compound; space group; system; functional; result
GeS; -; 2D sheet, under an in-plane biaxial strain of +1%; GGA-PBEsol; "mean NN distance 2.374 Å; vertical height h between the lowest and highest atoms 2.421 Å; smallest first-neighbour distance of sulfur 2.374 Å; longest center-to-vertex distance in the S coordination polyhedron 2.514 Å"
ScMg₂Se₃F; No. 187; +3% (0001) biaxial strain, out-of-plane dimension fixed; GGA-PBEsol; "mean NN distance 2.608 Å; smallest first-neighbour distance of scandium 2.253 Å; longest center-to-vertex distance in the Sc coordination polyhedron 2.253 Å"
Mn3B; Cmcm; on the lattice of Re3B; GGA-PBE; "mean NN distance 2.187 Å; mean distance d_avg of the 2 nearest atoms from the Mn site 2.194 Å"
HgAl2S4; Fd-3m; on the lattice of HgCr2S4; GGA-PBEsol; "mean NN distance 2.411 Å; mean distance d_avg of the 6 nearest atoms from the Al site 2.403 Å"